Calculated properties

When AlMe3 adsorbed on bare amorphous Al2O3 (coverage 0.90 per nm², reacted: split into AlC2H6 (on Al and O) and CH3 (on Al), 1 Al-C bond opened) is calculated with RPBE-D3//r²SCAN+rVV10 (remark: not checked against measurements; one small patch, and a learned potential made the glass; counts from the monomer, though the vapour can be largely dimers; other products may be lower), the reactive adsorption energy relative to the gas-phase molecule (negative = exothermic) is -2.70 eV.
When Re at the Σ7 (321)[-111] symmetric tilt grain boundary in bcc Mo (substituting on the most open Mo site, one solute atom per 0.93 nm²) is calculated with r2SCAN (remark: this method missed its lab check), the solute binding energy relative to a substitutional site in bulk Mo, negative if bound is 0.08 eV.
We ran HSE06 on Ni₃In₂S₂ shandite (r2SCAN-optimized geometry) and found that its ρλ along the a axis at constant λ is 18.3 ×10⁻¹⁶ Ω m², its (ρ₀λ)_c, constant mean free path is 40.1 ×10⁻¹⁶ Ω m² and its resistivity-mean free path product ρλ in the constant-λ approximation (from the orientationally averaged conductivity) is 22.4 ×10⁻¹⁶ Ω m².
When thermal ALD of Ni2Si on Ni-terminated δ-Ni2Si(100) (axes b < a < c) from Ni(tmeda)Cl2, then Si2Cl6, then H2 (doses: 10 Pa for 2 s then 100 Pa for 10 s then 100 Pa for 10 s, with 5 s purges, tmeda: tetramethylethylenediamine) is calculated with a mean-field microkinetic model on r²SCAN+rVV10//rev-vdW-DF2 (worse than guessing on published processes) (remark: this model missed its lab check; growth from the precursor alone may be false; the model has no sink for the precursor's carbon, so any that stays limits growth; no sign that the precursor is stable; the precursor may be bound too weakly, as this method favours another spin; a dose's limit may be the assumed depth at some temperatures), the high-temperature end of the ALD window for a scan from 50 to 400 °C is 400 °C.
When an In atom (bonded to 5 O; 3.58 Å from the defect) at an O vacancy (charge +2; the missing O was bonded to 2 In and 2 Zn; nearest metals Zn at 1.9 Å, In at 2.2 Å, In at 2.3 Å, Zn at 2.5 Å and In at 3.6 Å) in amorphous In-Ga-Zn oxide (In:Ga:Zn = 3:1:2) is calculated with LAK on r²SCAN geometries (remark: such values missed their lab check, which had only other elements; a learned potential made the glass), the ¹¹⁵In quadrupolar coupling constant C_Q is 259 MHz.
We ran r²SCAN+rVV10 on Mg-doped wurtzite ZnO with Mg on 33.3% of cation sites ((0001) film, in-plane biaxial strain +3%, a single quasi-random Zn₃₂Mg₁₆O₄₈ configuration) and found that its Bader charge of Zn (average) is 1.28 e, its Bader charge of Mg (average) is 1.74 e and its Bader charge of O (average) is -1.43 e.
We ran HSE06 on r²SCAN geometries on an O atom (bonded to 2 In, 1 Ga and 1 Zn at 1.88 to 2.40 Å) in non-crystalline In–Ga–Zn oxide with [In]:[Ga]:[Zn] = 2:1:1 (undefected host, quenched structure no. 1) (remark: such values missed their lab check; a learned potential made the glass) and found that its ¹⁷O quadrupole coupling C_Q (eQV_zz/h) is 3.61 MHz.
When tetragonal P42/nmc ZrO₂ with Be substituting 3.12% of the cation sites and charge-compensating vacancies on 1.56% of the O sites (lattice-matched to the polar phase's (111) plane under +2% biaxial strain, own minimum-energy orientation, cation disorder from a single Zr₃₁BeO₆₃ SQS) is calculated with LDA (remark: not checked against measurements; the tetragonal cell is distorted, and is tetragonal only on average), the smallest of the three pseudocubic lattice parameters is 5.064 Å, the bpc (apc ≤ bpc ≤ cpc) is 5.066 Å and the longest pseudocubic lattice parameter is 5.163 Å.
We ran r²SCAN + SOC on Sr2Nb5O9 (P4/mmm) (r2SCAN structure) and found that its ballistic conductance per unit area across the (001) plane is 0.0786 ×10¹⁵ S/m², its ballistic conductance per unit area across the (100) plane is 0.318 ×10¹⁵ S/m², its ballistic conductance per unit area across the (110) plane is 0.294 ×10¹⁵ S/m², its ballistic conductance per unit area across the (101) plane is 0.301 ×10¹⁵ S/m² and its ballistic conductance per unit area across the (111) plane is 0.287 ×10¹⁵ S/m².
We ran dielectric-dependent r²SCAN hybrid on r²SCAN geometries on the 90° Shockley partial in BAs (F4̄3m) (Burgers vector 1/6⟨112⟩, line along ⟨110⟩, glide plane (111), core structure: glide set, with the double-period reconstruction, dipole array with cores 17 Å apart) (remark: not checked against measurements) and found that its total energy per unit length of dislocation line, E_core + Eel + ESF, As/B core average is 0.938 eV/Å.
We ran PBE0-D3(BJ)/SMD//B3LYP-D4 on the aqueous cleavage of the Hf-O bond of Hf(OH)3-OTi(OH)3 (a cluster model of doped or mixed HfO2) by HF2⁻ (3 further explicit waters, etchant at 1 mol/L, a path on which the metal first binds the new group) (remark: this method missed its lab check; another path, with a much lower barrier, may be taken instead; the metal has fewer neighbors than in many solids, so may react far more easily than its film; the metal may hold too few waters; ωB97M-V's barriers on metals are below measured ones; forms with a further bridge, which can be much lower, were left out) and found that its effective activation Gibbs energy at 25 °C (maximum rise above the lowest preceding minimum, reactants included) is 63.5 kJ mol⁻¹ and its log10(k_Eyring/s⁻¹) per bond at 25 °C with 1 mol/L etchant is 1.7.
We ran harmonic transition-state theory on r²SCAN+rVV10//rev-vdW-DF2 on the dissociation AlH(acac)* → AlH* + acac* on the Al/Ir-terminated IrAl(110) surface (acac: acetylacetonate) (remark: the same calculation in rev-vdW-DF2 missed its lab check on barriers; a bond is so stretched that an adsorbate may be little more than its pieces; the saddle has no imaginary mode on a rigid slab; the surface itself rearranges; the barrier may be far too high, as the path may not begin at the reactant's lowest pose) and found that its log10(kf/s⁻¹) at 200 °C is -13.4, its log10(kf/s⁻¹) at 300 °C is -9.3 and its log10(kf/s⁻¹) at 400 °C is -6.4.